We ran HSE on S on P's site next to S on P's site in zinc-blende GaP (space group F-43m) (charge +1, spin 1/2, about C2v symmetry, nucleus: P with 4 Ga at 2.35 to 2.36 Å, 9.7 Å from the atom with the most spin, mean of 4 alike) (remark: this charge is never the stable one; the isotropic part lacks core polarization) and found that its ³¹P HFC Axx (principal value of smallest magnitude) is 6.75 MHz, its ³¹P principal hyperfine coupling constant (intermediate in magnitude) is 7.07 MHz and its ³¹P principal hyperfine coupling constant (largest in magnitude) is 7.45 MHz.